Calculated properties

According to transition-state theory on optB88-vdW//r²SCAN+rVV10 (no better than guessing on published processes), the initial uptake of tetrakis(dimethylamido)hafnium with no inhibitor on Ge(100)-(2×1), with one H on each dimer atom versus amorphous HfO2 with 6.7 OH per nm² (precursor at 10 Pa) (remark: r2SCAN+rVV10 missed its lab check on sticking probabilities; first steps on ideal surfaces, not a film's selectivity; one patch of a glass that a learned potential made; this approach missed its lab check on selectivity) has a log10 of the uptake rate on H-terminated Ge over that on HfO2 (150 °C) of -0.6, a log10 of the uptake rate on H-terminated Ge over that on HfO2 (250 °C) of -1.6 and a log10 of the uptake rate on H-terminated Ge over that on HfO2 (350 °C) of -2.3.